Simulation summary

## additional Ar atom in a-WSi₂, in one cell, at the highest saddle of the easiest endless path, with nearby atoms W 2.59, Si 2.61, Si 2.62, Si 2.65, Si 2.70, W 3.21, W 3.32 Å away
r2SCAN results
remark: a learned potential made the glass; no mode is imaginary here, as the unstable one also moves the host
Ar vibrational frequency (frozen host, lowest of three modes): 48 cm⁻¹
rigid-host ν_vib(Ar) for the middle of the three modes: 247 cm⁻¹
highest of the three Ar vibrational frequencies with host atoms fixed: 296 cm⁻¹